DFT results

With transition-state theory on rev-vdW-DF2//r²SCAN+rVV10, we obtain for the reaction O-H* + MoCl5 → O-MoCl4* + HCl at a full inhibitor layer of trimethoxy(propyl)silane (bound by Si(nPr)(OMe)3 + H* → SiC5H13O2* + CH4O; 1.6 per nm²), less one molecule per cell, on amorphous Ta2O5 surface with an OH density of 4.7 nm⁻² (1.27 nm² surface unit cell, gas-phase pressure of 10 Pa) (remark: not checked against measurements; one patch of a glass that a learned potential made; the slab has a lower form; with estimated vibrations) a log10 of the net rate per site in s⁻¹ at 250 °C, ignoring competing reactions of 4.1, a log10 of the net rate per site in s⁻¹ at 400 °C, ignoring competing reactions of 4.1 and a log10 of the net rate per site in s⁻¹ at 550 °C, ignoring competing reactions of 3.8. With transition-state theory on r²SCAN+rVV10, we obtain for the reaction [C2H2N3]* + Ru(tmm)(CO)3 → [C2H2N3]Ru(tmm)(CO)2* + CO (Ru(tmm)(CO)3 = tricarbonyl(trimethylenemethane)ruthenium) at a full inhibitor layer of 1,2,4-triazole (bound by triazole → C2H2N3* + ½ H2; 5.4 per nm²) on clean Cu(111) (1.48 nm² surface unit cell, gas-phase pressure of 10 Pa) (remark: not checked against measurements; an unconfirmed saddle; with estimated vibrations) a log10 of the net rate per site in s⁻¹ at 150 °C, ignoring competing reactions of -12.3, a log10 of the net rate per site in s⁻¹ at 250 °C, ignoring competing reactions of -10.1 and a log10 of the net rate per site in s⁻¹ at 350 °C, ignoring competing reactions of -8.6. With transition-state theory on r²SCAN+rVV10, we obtain for the reaction Ru(dmbd)(CO)2* + H2 → RuH(CO)2(dmbd·H)* (and then RuC8H12O2 leaves to the gas) on Si(100)-(2×1), with one H on each dimer atom, carrying the product of Ru(dmbd)(CO)3 → Ru(dmbd)(CO)2* + CO (1.18 nm² cell, gas at 10 Pa) (remark: not checked against measurements; an approximate top, which may be no true saddle; an upper limit) a log10 of the net rate per site in s⁻¹ at 150 °C, ignoring competing reactions of -11.0, a log10 of the net rate per site in s⁻¹ at 250 °C, ignoring competing reactions of -7.9, a log10 of the net rate per site in s⁻¹ at 350 °C, ignoring competing reactions of -5.8 and a log10 of the net rate per site in s⁻¹ at 450 °C, ignoring competing reactions of -4.3. With transition-state theory on HSE06-D3(BJ)//r²SCAN+rVV10, we obtain for the reaction MoOF3* + H2 → MoHOF2* + HF on hydroxylated monoclinic ZrO2(-111) (4.5 bridging OH per nm²) bearing the product of O-H* + MoOF4 → O-MoOF3* + HF (1.33 nm² surface unit cell, gas-phase pressure of 10 Pa) (remark: not checked against measurements; includes a rearrangement of the surface; the saddle may be that of another motion) a log10 of the net rate per site in s⁻¹ at 150 °C, ignoring competing reactions of -10.4, a log10 of the net rate per site in s⁻¹ at 250 °C, ignoring competing reactions of -7.8, a log10 of the net rate per site in s⁻¹ at 350 °C, ignoring competing reactions of -6.1 and a log10 of the net rate per site in s⁻¹ at 450 °C, ignoring competing reactions of -4.8. With transition-state theory on rev-vdW-DF2//r²SCAN+rVV10, we obtain for the reaction [C6H6N]* + HfCl4 → Cl* + [C6H6N]HfCl3 at a full inhibitor layer of aniline (bound by aniline + OH* → C6H6N* + H2O; 4.6 per nm²), less one molecule per cell, on hydroxylated m-HfO2(-111) (2.3 terminal OH/nm², 2.3 bridging OH/nm²) (1.31 nm² surface unit cell, gas-phase pressure of 10 Pa) (remark: not checked against measurements; from a constrained structure, not a true saddle; the top may be a constrained point on the way into the layer; with estimated vibrations) a log10 of the net rate per site in s⁻¹ at 150 °C, ignoring competing reactions of -3.6, a log10 of the net rate per site in s⁻¹ at 250 °C, ignoring competing reactions of -3.2 and a log10 of the net rate per site in s⁻¹ at 350 °C, ignoring competing reactions of -2.9. Calculations on the reaction MoCl5 → MoCl4* + Cl* at a full inhibitor layer of CF3C2H4SH (bound by CF3C2H4SH → C3H4SF3* + ½ H2; 5.9 per nm²) on bare Mo(110) (1.54 nm² cell, gas at 10 Pa) with transition-state theory on rev-vdW-DF2//r²SCAN+rVV10 (remark: not checked against measurements; from a constrained structure, not a true saddle; the final products' energy is unknown; the top may be a constrained point on the way into the layer; with estimated vibrations) yield a log10 of the net rate per site in s⁻¹ at 250 °C, ignoring competing reactions of -54.2, a log10 of the net rate per site in s⁻¹ at 400 °C, ignoring competing reactions of -42.4 and a log10 of the net rate per site in s⁻¹ at 550 °C, ignoring competing reactions of -34.8. Calculations on the reaction Mo(CO)6 → Mo(CO)5* + CO at a full inhibitor layer of (dimethylamino)dimethyl(octyl)silane (bound by SiMe2(nOct)(NMe2) + H* → SiC10H23* + C2H7N; 2.8 per nm²) on amorphous SiO2 surface with an OH density of 4.1 nm⁻² (1.45 nm² surface unit cell, gas-phase pressure of 10 Pa) with transition-state theory on rev-vdW-DF2//r²SCAN+rVV10 (remark: not checked against measurements; a higher saddle may lie on the way; an unconfirmed saddle; one patch of a glass that a learned potential made; the separated products may be too high; the slab has a lower form; with estimated vibrations) yield a log10 of the net rate per site in s⁻¹ at 150 °C, ignoring competing reactions of -31.8, a log10 of the net rate per site in s⁻¹ at 250 °C, ignoring competing reactions of -25.8 and a log10 of the net rate per site in s⁻¹ at 350 °C, ignoring competing reactions of -21.8. With transition-state theory on r²SCAN+rVV10, we obtain for the reaction LaCp3 → La(C5H5)2* + C5H5* (LaCp3 = tris(cyclopentadienyl)lanthanum) at a full inhibitor layer of aniline (bound by aniline → C6H6N* + ½ H2; 4.5 per nm²) on clean (100)-oriented TiN surface (1.78 nm² surface unit cell, gas-phase pressure of 10 Pa) (remark: not checked against measurements; a surface atom is drawn up, over an unknown barrier; from a constrained structure, not a true saddle; its electronic state is in doubt; the final products' energy is unknown; with estimated vibrations) a log10 of the net rate per site in s⁻¹ at 150 °C, ignoring competing reactions of -85.6, a log10 of the net rate per site in s⁻¹ at 250 °C, ignoring competing reactions of -69.5 and a log10 of the net rate per site in s⁻¹ at 350 °C, ignoring competing reactions of -58.5. Calculations on the reaction [C5H14NSi]* + Cu(hfac)2 → hfac* + [C5H14NSi]Cu(hfac)* (Cu(hfac)2 = bis(hexafluoroacetylacetonato)copper) at a full inhibitor layer of (dimethylamino)trimethylsilane (bound by SiMe3(NMe2) → SiC5H14N* + ½ H2; 1.9 per nm²) on clean Ru(0001) (1.57 nm² surface unit cell, gas-phase pressure of 10 Pa) with transition-state theory on r²SCAN+rVV10 (remark: not checked against measurements; from a constrained structure, not a true saddle; the adsorbed precursor is ionized, so this holds only at about one per cell; the product can fall back, so it assumes a further step that takes 1 s; with estimated vibrations) yield a log10 of the net rate per site in s⁻¹ at 150 °C, ignoring competing reactions of 1.3, a log10 of the net rate per site in s⁻¹ at 250 °C, ignoring competing reactions of -1.5 and a log10 of the net rate per site in s⁻¹ at 350 °C, ignoring competing reactions of -4.1. Calculations on the reaction Mo(C6H6)(C6H6·H)* + H2 → Mo(C6H6·H)(H2)* + C6H6 (with the co-reactant's H-H bond parted) on β-Si3N4(0001) with 6.0 OH and 6.0 NH per nm², carrying the product of O-H* + Mo(C6H6)2 → O-Mo(C6H6)(C6H6·H)* (1.50 nm² surface unit cell, gas-phase pressure of 10 Pa) with transition-state theory on HSE06-D3(BJ)//r²SCAN+rVV10 (remark: not checked against measurements; a lower path may exist; a structure isn't fully relaxed; its electronic state is in doubt; the saddle may be that of another motion; the slab has a lower form) yield a log10 of the net rate per site in s⁻¹ at 150 °C, ignoring competing reactions of -4.9, a log10 of the net rate per site in s⁻¹ at 250 °C, ignoring competing reactions of -3.1, a log10 of the net rate per site in s⁻¹ at 350 °C, ignoring competing reactions of -1.9 and a log10 of the net rate per site in s⁻¹ at 450 °C, ignoring competing reactions of -1.0. With transition-state theory on r²SCAN+rVV10, we obtain for the reaction MoCl5 → MoCl4* + Cl* at a full inhibitor layer of (dimethylamino)dimethyl(3,3,3-trifluoropropyl)silane (bound by SiMe2(C2H4CF3)(NMe2) → SiC6H13NF3* + CH3*; 1.3 per nm²), less one molecule per cell, on clean W(110) (1.48 nm² surface unit cell, gas-phase pressure of 10 Pa) (remark: not checked against measurements; a higher saddle may lie on the way; an unconfirmed saddle; other bonds change too; with estimated vibrations) a log10 of the net rate per site in s⁻¹ at 250 °C, ignoring competing reactions of 4.1, a log10 of the net rate per site in s⁻¹ at 400 °C, ignoring competing reactions of 4.1 and a log10 of the net rate per site in s⁻¹ at 550 °C, ignoring competing reactions of 4.0. Calculations on the reaction Hf(NMe2)4 → C8H23HfN4* + H* (by C-H scission; Hf(NMe2)4 = tetrakis(dimethylamido)hafnium) at a full inhibitor layer of pyridine (bound by pyridine → C5H4N* + H*; 3.8 per nm²) on bare C54-TiSi2(001) (1.57 nm² cell, gas at 10 Pa) with transition-state theory on optB88-vdW//r²SCAN+rVV10 (remark: not checked against measurements; assumes that the H is carried off; the slab has a lower form; with estimated vibrations) yield a log10 of the net rate per site in s⁻¹ at 150 °C, ignoring competing reactions of -23.8, a log10 of the net rate per site in s⁻¹ at 250 °C, ignoring competing reactions of -20.6 and a log10 of the net rate per site in s⁻¹ at 350 °C, ignoring competing reactions of -18.5.